Calculated properties

At the DFT-HSE06 level, C on O's site next to Sc on Zr's site in monoclinic ZrO2 (P21/c) (charge 0, spin 1/2, on the O site with 3 Zr at a mean 2.09 Å, about C1 symmetry, nucleus: Zr with 6 O at 2.11 to 2.29 Å and 1 C at 2.22 Å, 2.22 Å from the atom with the most spin) (remark: this charge is never the stable one; the isotropic part lacks core polarization) shows a ⁹¹Zr anisotropic hyperfine coupling constant b (A∥ = a + 2b) of -3.49 MHz.